Computed values

AlN [P63mc], O on N's site at the threading edge (a-type) dislocation, Burgers vector 1/3⟨11-20⟩, line along [0001], glide plane (1-100), core structure: 4 ring, one defect per 10.0 Å of line; r2SCAN meta-GGA; d_min(O–X) in bulk, X = any neighboring atom, charge state +1: 1.95 Å; Löwdin charge of O in the bulk, charge state +1: -0.77 e
GaN [P63mc], O on N's site at the perfect basal screw dislocation, Burgers vector 1/3⟨11-20⟩, line along ⟨11-20⟩, core structure: shuffle set, in the middle of a six-membered ring, one defect per 12.7 Å of line; r2SCAN meta-GGA; d_min(O–X) in bulk, X = any neighboring atom, charge state +1: 2.03 Å; Löwdin charge of O in the bulk, charge state +1: -0.66 e